Simulation summary

Q: What does harmonic transition-state theory on RPBE//rev-vdW-DF2 give for the bond-breaking step N2O* → N2* + oxygen adatom on molybdenum (110) with a preadsorbed CO density of 10.7 nm⁻² (1.12 nm² cell) (remark: the layer rearranges into a higher form than its reference, and a lower one may exist; any barrier to entering the layer is left out)?
A: The log10 of the reaction probability per collision from the gas (300 °C, if the layer doesn't block it) is -9.1.

Q: What does harmonic transition-state theory on r2SCAN+rVV10//rev-vdW-DF2 give for the bond-breaking step RuCl2(CO)3* → RuCl(CO)3* + Cl* on boron-precovered ruthenium (0001), 23.6 B nm⁻² (1.02 nm² cell) (remark: the same calculation in rev-vdW-DF2 missed its lab check on clean surfaces' barriers; the layer has a lower arrangement that the search missed; the saddle has no imaginary mode on a rigid slab; the search may have missed a lower arrangement of the layer; may be too fast, as any rise to the separated fragments isn't counted; further bonds break past the saddle)?
A: The log10 of the reaction probability per collision from the gas (300 °C) is 0.0.

Task: estimate the harmonic transition-state theory on rev-vdW-DF2 result for the bond-breaking step HCOOH* → COOH* + hydrogen adatom on iridium (111) with a preadsorbed CO density of 3.9 nm⁻² (1.03 nm² cell) (remark: this method missed its lab check on clean surfaces' barriers; any barrier to entering the layer is left out).
Answer: log10 of the reaction probability per collision from the gas (300 °C, if the layer doesn't block it) -5.0